Simulation summary

Zn3Mo2O9 (space group P21/m) / DFT (r2SCAN) / 1D u_rms(Zn) at 0 K: 0.046 Å / 1D u_rms(Mo) at 0 K: 0.036 Å / 1D u_rms(O) at 0 K: 0.067 Å
alpha-distrontium divanadate / DFT (r2SCAN) / 1D u_rms(Sr) at 0 K: 0.044 Å / 1D u_rms(V) at 0 K: 0.041 Å / 1D u_rms(O) at 0 K: 0.064 Å
Nb₂Pd₃Se₈ (space group Pbam) / DFT (r2SCAN) / 1D u_rms(Pd) at 0 K: 0.038 Å / 1D u_rms(Nb) at 0 K: 0.035 Å / 1D u_rms(Se) at 0 K: 0.041 Å
Ruddlesden–Popper NaLaTiO₄ / DFT (r2SCAN) / 1D u_rms(Na) at 0 K: 0.076 Å / 1D u_rms(La) at 0 K: 0.033 Å / 1D u_rms(Ti) at 0 K: 0.038 Å / 1D u_rms(O) at 0 K: 0.063 Å
Mg₃Al₂N₄ (space group C2/c) / DFT (r2SCAN) / 1D u_rms(Mg) at 0 K: 0.052 Å / 1D u_rms(Al) at 0 K: 0.042 Å / 1D u_rms(N) at 0 K: 0.052 Å
MgZn₃Se₄ (space group P4̄3m) / DFT (r2SCAN) / 1D u_rms(Mg) at 0 K: 0.059 Å / 1D u_rms(Zn) at 0 K: 0.049 Å / 1D u_rms(Se) at 0 K: 0.043 Å
Cu₂HgSnTeS₃ (space group Cm) / DFT (r2SCAN) / 1D u_rms(Cu) at 0 K: 0.055 Å / 1D u_rms(Hg) at 0 K: 0.045 Å / 1D u_rms(Sn) at 0 K: 0.039 Å / 1D u_rms(Te) at 0 K: 0.039 Å / 1D u_rms(S) at 0 K: 0.053 Å
Ca₃Al₂(SeO₃)₆ (space group R3̄c) / DFT (r2SCAN) / 1D u_rms(Ca) at 0 K: 0.050 Å / 1D u_rms(Al) at 0 K: 0.045 Å / 1D u_rms(Se) at 0 K: 0.038 Å / 1D u_rms(O) at 0 K: 0.059 Å
NbSbF₁₀ (space group P1̄) / r2SCAN+rVV10 / 1D u_rms(Nb) at 0 K: 0.043 Å / 1D u_rms(Sb) at 0 K: 0.040 Å / 1D u_rms(F) at 0 K: 0.072 Å
Mg₅Se₄S (space group Immm) / DFT (r2SCAN) / 1D u_rms(Mg) at 0 K: 0.062 Å / 1D u_rms(Se) at 0 K: 0.042 Å / 1D u_rms(S) at 0 K: 0.053 Å
GdCu₃Fe₄O₁₂ (space group Im3̄) / r2SCAN+U / 1D u_rms(Gd) at 0 K: 0.034 Å / 1D u_rms(Cu) at 0 K: 0.036 Å / 1D u_rms(Fe) at 0 K: 0.038 Å / 1D u_rms(O) at 0 K: 0.053 Å
Sr2MnO4 (space group I4/mmm) / r2SCAN+U / 1D u_rms(Sr) at 0 K: 0.037 Å / 1D u_rms(Mn) at 0 K: 0.034 Å / 1D u_rms(O) at 0 K: 0.057 Å
K₂Ti(IO₃)₆ (space group R3̄) / DFT (r2SCAN) / 1D u_rms(K) at 0 K: 0.065 Å / 1D u_rms(Ti) at 0 K: 0.043 Å / 1D u_rms(I) at 0 K: 0.037 Å / 1D u_rms(O) at 0 K: 0.066 Å
Rb₂NaPaTe₄ (space group P2/m) / r2SCAN+rVV10 / 1D u_rms(Rb) at 0 K: 0.056 Å / 1D u_rms(Na) at 0 K: 0.078 Å / 1D u_rms(Pa) at 0 K: 0.033 Å / 1D u_rms(Te) at 0 K: 0.043 Å
KCuSe (space group P6₃/mmc) / DFT (r2SCAN) / 1D u_rms(K) at 0 K: 0.062 Å / 1D u_rms(Cu) at 0 K: 0.050 Å / 1D u_rms(Se) at 0 K: 0.046 Å
tetragonal YOCl (space group P4/nmm) / DFT (r2SCAN) / 1D u_rms(Y) at 0 K: 0.037 Å / 1D u_rms(O) at 0 K: 0.053 Å / 1D u_rms(Cl) at 0 K: 0.058 Å